First-principles data

1. La2O2(SO4) (C2/c): r2SCAN0 calculated smallest valence-to-conduction band separation at the same k-point 8.11 eV [expt.: band gap = 5.3 eV (monoclinic)]